First-principles data

* intermetallic Y2PdAl8 in No. 123: DFT-r2SCAN states at the Fermi level 0.26 per eV per atom
* intermetallic Sr2Au4Ga3Bi in No. 115: DFT-r2SCAN states at the Fermi level 0.44 per eV per atom
* intermetallic SrAg4Al9 in No. 140: DFT-r2SCAN states at the Fermi level 0.40 per eV per atom
* lithium titanium oxide LiTi2O4 in No. 10: r²SCAN+U states at the Fermi level 0.064 per eV per atom
* intermetallic YMgRh4In2 in No. 123: DFT-r2SCAN states at the Fermi level 0.23 per eV per atom
* lutetium germanide Lu5Ge3 in No. 193: DFT-r2SCAN states at the Fermi level 0.43 per eV per atom
* cesium mercury fluoride CsHgF5 in No. 74: DFT-r2SCAN states at the Fermi level 0.42 per eV per atom
* LaIr2Al10 in Cmcm: DFT-r2SCAN states at the Fermi level 0.32 per eV per atom
* C2Hf4SbTe in No. 187: DFT-r2SCAN states at the Fermi level 0.30 per eV per atom
* Au13Al2 in P-1: DFT-r2SCAN states at the Fermi level 0.29 per eV per atom
* Ti4NiC2 in Cmcm: DFT-r2SCAN states at the Fermi level 0.48 per eV per atom
* BaMgSn2 in Pnma: DFT-r2SCAN states at the Fermi level 0.16 per eV per atom